Computed values

L10 FeNi (space group P4/mmm, no. 123), ε_[100] = -1.5%, uniaxial
functional: DFT-LDA
remark: doubtful
⟨v$_{F}$⟩: 3.478 10⁵ m/s

AgV (space group P4/nmm, no. 129)
functional: r2SCAN meta-GGA
remark: doubtful
⟨v$_{F}$⟩: 3.493 10⁵ m/s